First-principles data

compound; symmetry; system; functional; remark; result
As4 Si1 Sn1 Zn2; I-4; substitutional Mo on the Sn site (Mo_Sn); the study of a defect in HSE06 (with r2SCAN's lattice and size correction); -; "donor level below the CBM (HSE06) 1.37 eV; defect acceptor ionization energy EA − EV calculated with HSE06 1.17 eV; HSE06 trap depth of the deepest defect level, relative to the nearest band edge 0.25 eV"
CdIn2GeN4; I-42m; Nb on Ge's site; a hydrogen-like model (on r2SCAN's band mass); a hydrogen-like estimate; "donor level below the CBM (HSE06) 0.01 eV; HSE06 trap depth of the deepest defect level, relative to the nearest band edge 0.01 eV"
ZnInAlO4; Cmcm; Fe on Zn's site; the study of a defect in HSE06 (with r2SCAN's lattice and size correction); -; "donor level below the CBM (HSE06) 1.31 eV; HSE06 trap depth of the deepest defect level, relative to the nearest band edge 1.31 eV"
beta-Bi2O3; -; substitutional Ge on the Bi site (Ge_Bi); the study of a defect in HSE06 (with r2SCAN's lattice and size correction); -; "donor level below the CBM (HSE06) 0.19 eV; defect acceptor ionization energy EA − EV calculated with HSE06 2.56 eV; HSE06 trap depth of the deepest defect level, relative to the nearest band edge 0.19 eV"
In2 Se2 Sr1 Te2; Cccm; substitutional Mo on the In site (Mo_In); the study of a defect in HSE06 (with r2SCAN+rVV10's lattice and size correction); -; "donor level below the CBM (HSE06) 1.12 eV; HSE06 trap depth of the deepest defect level, relative to the nearest band edge 1.06 eV"
Y3BiS6 (yttrium bismuth sulfide); P2_1/m; substitutional F on the S site (F_S); the study of a defect in HSE06 (with r2SCAN's lattice and size correction); -; "donor level below the CBM (HSE06) 0.24 eV; defect acceptor ionization energy EA − EV calculated with HSE06 2.37 eV; HSE06 trap depth of the deepest defect level, relative to the nearest band edge 0.24 eV"
Hg3SeS2; Cc; interstitial H; a hydrogen-like model (on r2SCAN+rVV10's band mass); a hydrogen-like estimate; "donor level below the CBM (HSE06) 0.00 eV; HSE06 trap depth of the deepest defect level, relative to the nearest band edge 0.00 eV"
bixbyite In2O3; -; substitutional Zr on the In site (Zr_In); a hydrogen-like model (on r2SCAN's band mass); a hydrogen-like estimate; "donor level below the CBM (HSE06) 0.03 eV; HSE06 trap depth of the deepest defect level, relative to the nearest band edge 0.03 eV"
pyrochlore Sc2Ge2O7; -; substitutional Sb on the Ge site (Sb_Ge); the study of a defect in HSE06 (with r2SCAN's lattice and size correction); -; "donor level below the CBM (HSE06) 1.25 eV; defect acceptor ionization energy EA − EV calculated with HSE06 4.35 eV; HSE06 trap depth of the deepest defect level, relative to the nearest band edge 1.25 eV"
YScN2 (yttrium scandium nitride); R-3m; substitutional Hf on the Sc site (Hf_Sc); a hydrogen-like model (on r2SCAN's band mass); a hydrogen-like estimate; "donor level below the CBM (HSE06) 0.00 eV; HSE06 trap depth of the deepest defect level, relative to the nearest band edge 0.00 eV"
ceria (CeO2); Fm-3m; substitutional Na on the Ce site (Na_Ce); the study of a defect in HSE06 (with r2SCAN's lattice and size correction); -; "donor level below the CBM (HSE06) 2.87 eV; defect acceptor ionization energy EA − EV calculated with HSE06 1.60 eV; HSE06 trap depth of the deepest defect level, relative to the nearest band edge 1.60 eV"
Ca3Si2O7; P21/c; Ga on Si's site; the study of a defect in HSE06 (with r2SCAN's lattice and size correction); -; "donor level below the CBM (HSE06) 5.08 eV; defect acceptor ionization energy EA − EV calculated with HSE06 1.19 eV; HSE06 trap depth of the deepest defect level, relative to the nearest band edge 1.19 eV"